First-principles data

Q: What does DFT-r2SCAN give for monoclinic In₆GaN₂As₅ in Cm, no. 8?
A: The length of lattice vector a is 7.009 Å, the cell length b is 4.046 Å and the c lattice constant is 23.52 Å.

Q: What does DFT-r2SCAN give for tetragonal TiCo₂Al₃ in P4/mmm, no. 123?
A: The length of lattice vector a is 2.810 Å and the c lattice constant is 9.741 Å.

Q: What does rVV10 give for Rh substituting for Ta in TaS2 in R-3m (1 in 8)?
A: The length of lattice vector a is 3.409 Å, the c lattice constant is 35.95 Å, the average distance from the impurity site to the 6 nearest atoms is 2.455 Å and the change in average atomic volume is -0.491 %.

Q: What does r2SCAN+D3(BJ) give for Se substituting for S (site 2 of 8) in TiMo2VS8 in P3m1 (1 in 24)?
A: The length of lattice vector a is 3.211 Å, the c lattice constant is 24.46 Å, the average distance from the impurity site to the 3 nearest atoms is 2.528 Å and the change in average atomic volume is 0.691 %.